Calculated properties

formula, functional, result
reaction in which GeH(NH2) inserts into the bond between H3C and SiH3, ωB97M-V (Psi4), insertion barrier 148.38 kJ/mol; reaction energy -55.84 kJ/mol
reaction in which BCl inserts into the bond between H3C and SiH3, r2SCAN (PySCF), insertion barrier 58.67 kJ/mol; reaction energy -273.17 kJ/mol; singlet-triplet gap of the attacker 184.82 kJ/mol
the insertion of SiHCl into H3C-SnH3, "OrbMol (a learned potential, on PBE0 structures)", insertion barrier 31.46 kJ/mol; reaction energy -221.17 kJ/mol; singlet-triplet gap of the attacker 157.89 kJ/mol
the insertion of CHF into H3C-SiH2CH3, "OrbMol (a learned potential, on PBE0 structures)", insertion barrier 17.89 kJ/mol; reaction energy -328.01 kJ/mol; singlet-triplet gap of the attacker 65.71 kJ/mol
reaction in which SiHF inserts into the bond between H3Si and SiH2OH, CCSD(T) at the basis limit, insertion barrier 9.23 kJ/mol; reaction energy -179.27 kJ/mol; singlet-triplet gap of the attacker 167.30 kJ/mol
reaction in which CFCl inserts into the bond between H3Si and SiH3, "CCSD(T) (Psi4, jul-cc-pV(D+d)Z)", insertion barrier 33.86 kJ/mol; reaction energy -251.76 kJ/mol; singlet-triplet gap of the attacker 145.34 kJ/mol
reaction in which Ga(CH3) inserts into the bond between H3Si and SiH3, CCSD(T) at the basis limit, insertion barrier 95.20 kJ/mol; reaction energy -80.48 kJ/mol; singlet-triplet gap of the attacker 222.51 kJ/mol
reaction in which In(NH2) inserts into the bond between H3Si and SiH3, CCSD(T) at the basis limit, insertion barrier 160.22 kJ/mol; reaction energy -17.43 kJ/mol; singlet-triplet gap of the attacker 272.47 kJ/mol
reaction in which CCl(SH) inserts into the bond between H3Si and SiH3, "OrbMol (a learned potential, on PBE0 structures)", insertion barrier 10.70 kJ/mol; reaction energy -280.55 kJ/mol; singlet-triplet gap of the attacker 101.99 kJ/mol
reaction in which BF inserts into the bond between H3Si and SiH2OH, "ωB97M-V (Psi4, def2-TZVPD)", insertion barrier 67.47 kJ/mol; reaction energy -143.57 kJ/mol; singlet-triplet gap of the attacker 359.10 kJ/mol
reaction in which SiH2 inserts into the bond between H3C and SnH3, "ωB97M-V (PySCF, def2-TZVPD)", insertion barrier 17.12 kJ/mol; reaction energy -256.48 kJ/mol
reaction in which GaBr inserts into the bond between H3Sn and SnH3, MP2 (Psi4), insertion barrier 102.62 kJ/mol; reaction energy -34.83 kJ/mol; singlet-triplet gap of the attacker 335.18 kJ/mol